r²SCAN run on cubic molybdenum monocarbide, P = 10 GPa finished: near-Fermi-level density of states (DOS, window half-width ≈ 0.2 eV) = 0.592 states/eV per atom, average band velocity magnitude at EF = 6.328 10⁵ m/s, H − H(NiAs-type) = 127.9 meV atom⁻¹
LDA run on manganese germanium nitride (MnGeN₂) in No. 156, (0001)-plane biaxial strain: -2% (remark: not the ground state) finished: near-Fermi-level density of states (DOS, window half-width ≈ 0.2 eV) = 0.526 states/eV per atom, average band velocity magnitude at EF = 2.330 10⁵ m/s, electron spin polarization in an energy window around EF = -44.26 %, maximum local spin moment = 1.825 μ_B [experiment: unstrained MnGeN2 (Pna21): ordered moment = 3.5 μB (for Mn, 298 K)]
MS2 run on FeLiS₂ in No. 12 (remark: doubtful) finished: near-Fermi-level density of states (DOS, window half-width ≈ 0.4 eV) = 0.553 states/eV per atom
GGA-PBE run on MgGeP2 in I-42d finished: ρ_calc = 2.925 g/cm³, mean nearest-neighbour distance = 2.405 Å, unit cell dimension a = 5.798 Å, cell length c = 10.73 Å, average nearest-neighbor distance at the 4-coordinate Mg site = 2.551 Å [experiment: MgGeP2 (sphalerite, F-43m): density = 2.92 g/cm³ (298 K, X-ray)]
PBE+D3(BJ) run on InSbSTe₂ in No. 160, in the BiSbSTe₂ lattice (remark: without LO-TO splitting) finished: highest phonon wavenumber at q = 0 (without LO–TO splitting) = 190 1/cm
r²SCAN run on α-cobalt sulfate, P = 1.5 GPa (remark: without LO-TO splitting) finished: highest phonon wavenumber at q = 0 (without LO–TO splitting) = 1224 1/cm
vdW-DF-C09 run on Pt₂IrTe₆ in No. 12 finished: formation enthalpy = -0.21 eV per atom
GGA-PBEsol run on B2 MnV finished: near-Fermi-level density of states (DOS, window half-width ≈ 0.4 eV) = 0.515 states/eV per atom
GGA-PBE run on tungsten mononitride (WN) in No. 194 finished: near-Fermi-level density of states (DOS, window half-width ≈ 0.2 eV) = 0.318 states/eV per atom
HSE06@PBE run on Ge₂N₂O in No. 44 finished: theoretical bandgap energy = 3.82 eV
r²SCAN run on Cu2InAlO4 in P-3m1, on the lattice of Cu2GaAlO4 finished: theoretical Eg^dir = 2.166 eV
LAK run on CdHgBe2Se4 in P3m1 finished: harmonic average of the effective mass of holes over crystal directions = 0.430 m0
HSEsol run on AlBi₃O₆ in No. 146 finished: theoretical bandgap energy = 3.35 eV
revTPSS run on VTiO₄ in No. 8 finished: magnetization M = 0.17 Bohr magnetons per atom
GFN1-xTB (tight binding) run on Bi₅SbTe₆ in No. 156 finished: lowest zone-centre optic mode frequency (negative when imaginary) = 12.06 1/cm
GGA-PBEsol run on Mg2Cd2Se3Te in P3m1, +3.6% biaxial strain in the (0001) plane finished: theoretical bandgap energy = 0.85 eV
r²SCAN run on ilmenite-type MgSnO3 in R-3 finished: theoretical Eg^dir = 3.738 eV
GGA-PBEsol run on WMoN2 in P-6m2, P-6m2 order with 12% unlike pairs finished: near-Fermi-level density of states (DOS, window half-width ≈ 0.4 eV) = 0.461 states/eV per atom
GGA-PBEsol run on V₂ZrHfO₈ in No. 6 finished: average nearest-neighbor distance at the 5-coordinate V site = 1.874 Å
rev-vdW-DF2 run on Sn₅CuO₆ in No. 99 finished: near-Fermi-level density of states (DOS, window half-width ≈ 0.4 eV) = 0.143 states/eV per atom
SevenNet-0 (machine-learned potential) run on TaTiCa₂O₆ in No. 123 (remark: without LO-TO splitting) finished: highest phonon wavenumber at q = 0 (without LO–TO splitting) = 633 1/cm
GGA-PBEsol run on Bi₃SbSe₂Te₄, 2D sheet, in-plane εxx = εyy = +1.5% finished: ΔE vs. the undeformed cell = 2.993 meV atom⁻¹, mean in-plane 2D stress (positive = tensile) = 1.082 N/m
GGA-PBE run on fcc gold finished: near-Fermi-level density of states (DOS, window half-width ≈ 0.2 eV) = 0.291 states/eV per atom, average band velocity magnitude at EF = 13.32 10⁵ m/s
GGA-PBE run on TaNb₂VO₈ in No. 10, (100)-plane biaxial strain: -1% finished: volume = 11.6 A^3/atom